Simulation summary

Compound	Space group	System	Theory	Remark	Result
reaction Mo(EtCp)* + O* → Mo* + cyclo[C(CH2CH3)(O)CHCHCHCH]* on Mo(110)	-	-	harmonic transition-state theory on rev-vdW-DF2	this method missed its lab check on barriers; an adsorbate's ring lies on the surface, and has nearly left its metal; a lower path, on which other bonds change too, may exist	log10 k_fwd (s⁻¹ per site, unit coverages) at 200 °C -15.6; log10 k_fwd (s⁻¹ per site, unit coverages) at 300 °C -10.5; log10 k_fwd (s⁻¹ per site, unit coverages) at 400 °C -6.9
reaction [VO(H2O)5]²⁺ + C4H4O6²⁻ ⇌ [VO(C4H4O6)(H2O)3] + 2 H2O in aqueous solution	-	ligand, in any protonation state: L-tartrate	ωB97M-V/SMD//B3LYP-D4 with no outer waters	this method missed its lab check; the method's mean absolute error on like measurements is 9.3 log units	log10 of the association constant at 25 °C 15.6; standard-state reaction Gibbs free energy (25 °C) -89.0 kJ/mol
Si0.5Ge0.5(100) dimer row with OH on Si and H on Ge in every dimer, alternating side to side	-	those unreacted O-H bonds that were held in place (1 per cell) around the step O-H* + MoO2Cl2 → O-MoO2Cl* + HCl, 1.2 nm² surface cell	finite-field PBEsol	not checked against measurements; one random arrangement of the alloy; the product may have lower forms; each bond is taken as a local mode	total IR intensity of their stretching modes after the reaction step (electric field normal to the surface) 15 km/mol
α-gallium nitride	-	beryllium-fluorine pair (Be_Ga–F_i), charge -1, Cs symmetry, local vibrational mode: the 3rd highest of 7, mostly of atoms other than the defect's F and Be	RPBE at r²SCAN's lattice	may lie within the host's longitudinal optical band	harm. freq. 737 cm-1
single Pb atom on S-deficient freestanding monolayer 1T-TiS2, one S atom removed from the top surface	-	-	rev-vdW-DF2 on r²SCAN+rVV10 geometries	not checked against measurements; assumes that the spin changes freely	Eb(top→bottom) through the sheet, referenced to the landing site 3.59 eV; activation energy for passing through the sheet from below, starting from the landing site 3.40 eV
InAl7N8	Cm	Ce on In's site, an ordered alloy	DFT-r2SCAN	-	number of unpaired electrons per defect of charge +1 0.0; number of unpaired electrons per defect of charge 0 1; on-site magnetic moment of Ce in the 0 charge state, integrated over the PAW sphere 0.82 μ_B
(Y, Mo) co-doped monoclinic Hf0.5Zr0.5O2 (P21/c) with 12.5% Y and 6.25% Mo on the cation sites	-	fully relaxed, single Hf13Zr13Y4Mo2O64 SQS	DFT-PBEsol	not checked against measurements	⟨ε∞⟩ 5.33
(101) surface of α-cristobalite SiO2 with 4.9 Q³ silanols/nm²	-	band of the symmetric C-H stretch of CH2 bonded to two C (2 modes per cell) at the reacting site after the step O-H* + SiMe3(NC4H8) → O-SiMe2(NC4H8)* + CH4, 1.6 nm² surface cell	DFT-PBEsol	not checked against measurements; the product may have lower forms; rough, from few k-points	absolute IR intensity A per cell (E ∥ surface, both directions summed) 38 km/mol
the aqueous cleavage of the Si-O bond of Si-OH at a corner of the cube Si8O12, whose other corners bear H (a cluster model of SiO2) by HF2⁻	-	3 further explicit waters, etchant at 1 mol/L, associative path	ωB97M-V/SMD//B3LYP-D4	this method missed its lab check	electronic complexation energy (reactant complex minus separated reactants) -39.7 kJ/mol; electronic energy ΔE of the first TS (formation of the silicon-fluorine bond) with the isolated reactants as zero -17.5 kJ/mol; electronic energy ΔE of the first intermediate (an adduct) with the separated reactants as zero -36.9 kJ/mol; electronic energy ΔE of the second TS (transfer of 2 H) measured from the separated reactants -10.8 kJ/mol; electronic energy of the adduct intermediate IM2 with respect to the separated reactants -28.1 kJ/mol; ΔE(TS3, Si–O cleavage) relative to isolated reactants -16.9 kJ/mol
monoclinic hafnium oxide	P2_1/c	strontium-hydrogen pair (Sr_Hf–H_i), charge -1, atom: O with 1 H at 0.97 Å, 2 Hf at 2.10 to 2.20 Å, 1 Sr at 2.35 Å and 1 O at 2.54 Å, 1.0 Å from the defect	DFT-r2SCAN	-	ground-state partial charge on oxygen from Bader analysis -1.34 e; change in O Bader charge relative to the perfect crystal -0.05 e
wurtzite aluminum nitride	-	boron-boron pair (BAl–BAl), charge -1, spin 1/2, about C1 symmetry, nucleus: Al with 4 N at 1.90 to 1.96 Å, 3.06 Å from the atom with the most spin	r²SCAN on HSE06 geometries	this charge is never the stable one	²⁷Al quadrupolar coupling constant 4.03 MHz; spin density integrated over the atom's Voronoi cell 0.017 electrons
gas-phase dissociative ionization e⁻ + PtCpMe3 → PtCpMe2 + CH3⁺ + 2 e⁻	-	-	PBE0-D3(BJ)//ωB97X-D3(BJ)	not checked against measurements	thermodynamic threshold energy at 0 K 12.16 eV
aqueous cleavage of the Si-O bond of Si(OH)2-O in the ring Si(OH)2O(SiH2O) (a cluster model of strained SiO2) by HO2⁻ (keeping its O-O bond)	-	3 additional explicit water molecules, 1 M etchant, associative mechanism	ωB97M-V/SMD//B3LYP-D4	this method missed its lab check	electronic complexation energy (reactant complex minus separated reactants) -95.2 kJ/mol; electronic energy ΔE of the first TS (formation of the silicon-oxygen bond) with the isolated reactants as zero -52.9 kJ/mol; adduct-intermediate electronic energy measured from the reactants at infinite separation -123.7 kJ/mol; electronic energy of TS2 (Si-O bond cleavage) relative to the separated reactants -108.4 kJ/mol; electronic energy of the post-reactive complex measured from the reactants at infinite separation -156.5 kJ/mol
isolated S adatom on single-layer MoTe2	-	-	HSE06+D3(BJ)//r²SCAN+rVV10	not checked against measurements	E_ads (vs. isolated atom, negative = bound) -2.219 eV
SiCl2I2 on Si-terminated HfSi(210) (b < c < a setting)	-	-	optB88-vdW//rev-vdW-DF2	the same calculation in rev-vdW-DF2 missed its lab check; a pose with a barely broken bond is lower; some starts fell apart, so it may be short-lived	chemisorption or physisorption energy (negative if bound) -2.41 eV; formation energy relative to HCl(g), SiH4(g), HI(g) and H2(g) -5.36 eV
Pd/Zn(0001) (single adatom, B step, triangular microfacet)	-	-	transition-state theory on RPBE with r²SCAN+rVV10's prefactor	the same calculation in r2SCAN+rVV10 missed its lab check on barriers; a lower route may have been missed; a lower site may have been missed; the adatom is metastable, as it's lower once it enters or rearranges the surface	hop-over (roll-over) step-descent rate per path at 25 °C 0.63 s⁻¹; hop-over (roll-over) step-descent rate per path at 100 °C 200 s⁻¹; hop-over (roll-over) step-descent rate per path at 250 °C 140000 s⁻¹; hop-over (roll-over) step-descent rate per path at 400 °C 5.4e+06 s⁻¹
iridium monosilicide	Pnma	beryllium diffusing interstitially, lattice parameters b < a < c	PBEsol on r²SCAN geometries	not checked against measurements	migration energy for three-dimensional diffusion 1.65 eV; solution energy at the highest saddle point, relative to bulk Be 1.63 eV
(10-10) surface of LaCl3	-	reaction La(C2H5)2* + Cl* → La vacancy + LaCl(C2H5)2(g) at a top La atom (originally bonded to 8 Cl), 1.96 nm² supercell	r²SCAN+rVV10	not checked against measurements	energy change on desorption of the etch product 4.47 eV
amorphous In-Ga-Zn-O (In:Ga:Zn = 1:2:1)	-	Ga atom (bonded to 4 O; 2.55 Å from the defect) at interstitial H (charge -1; as H on metal; nearest metals Zn at 1.7 Å, Ga at 1.9 Å, Zn at 2.4 Å, Ga at 2.5 Å and In at 3.4 Å)	LAK on r²SCAN geometries	such values missed their lab check; a learned potential made the glass; usually not the lowest form at this charge	NQCC C_Q for Ga-71 17.3 MHz
(000-1) face of 4H-SiC with one H on each top C atom, after adsorbing 3.1 HF units per nm²	-	reaction HF(g) → HF(surface, split or whole), 0.98 nm² supercell	r²SCAN+rVV10	this method missed its lab check on metals; a rebuilt layer, which a real surface needn't reach; on the hexagonally stacked one of this polytype's two terraces	mean energy of reaction for building up this coverage from zero -1.34 eV; mean energy change of the reaction on going from 2.0 nm⁻² to this coverage -2.17 eV
Ru substituting for Si at the coincidence interface of C54 TiSi2(001) with Ru(0001)	-	one solute atom per 0.79 nm², matched at 1:3 surface cells, rotated by 29.9°, Ru strained by 2% and 1.4%, with a the shortest axis and c the longest	DFT-PBEsol	the same calculation in r2SCAN missed its lab check; an idealized interface, with no sites tried inside the Ru; the conductor would break within itself first	ΔW_sep per solute atom (Rice-Wang), solute on the TiSi2 fracture surface, negative for embrittlement -0.94 eV
the gas-phase dissociative electron attachment e⁻ + Cr(CO)5(N2) → Cr(CO)4(N2)⁻ + CO	-	-	PBE0-D3(BJ)//ωB97X-D3(BJ)	not checked against measurements; the double hybrid and the other functionals disagree	thermodynamic threshold energy at 0 K -0.28 eV
the gas-phase abstraction Co(acac)2 + NH2 → Co(CH3C(O)CHC(CH2)O)(acac) + NH3	-	acac: acetylacetonate	ωB97X-D3(BJ)	-	length of the reacting C–H bond in the first reactant 1.10 angstrom; Mayer bond order (MBO) of the reactive C–H bond in the first reactant 0.95; q(Co) (Hirshfeld, reactant 1) 0.43 e; partial charge on the reacting carbon atom of the first reactant (Hirshfeld) -0.12 e
(0001) face of beta-Si3N4 carrying 6.0 NH2 sites and 6.0 NH sites per nm²	-	band of the antisymmetric N-H stretch of weakly hydrogen-bonded NH2 bonded to Si (2 modes per cell) at the reacting site after the step N-H* + SiPh(OMe)3 → N-SiPh(OMe)2* + MeOH, 1.5 nm² surface cell	rev-vdW-DF2	such values missed their lab check in r2SCAN+rVV10; the product may have lower forms	mean harmonic wavenumber weighted by IR intensity 3482 cm-1